compound; space group; case; method; remark; ¹³C Fermi contact term a [MHz]; anisotropic ¹³C HFC A_aniso (A∥ = A_iso + 2A_aniso) [MHz]
4H-SiC; P63mc; Cr on Si's site, 4H polytype, charge -1, spin 3/2, on the quasi-cubic site of Si, about Cs symmetry, nucleus: C with 3 Si at 1.83 to 1.86 Å and 1 Cr at 2.00 Å, 2.0 Å from the atom with the most spin, mean of 2 alike; r2SCAN on HSE06 geometries; in a test radical the isotropic part was over 25% off the all-electron value; -12.1; -1.10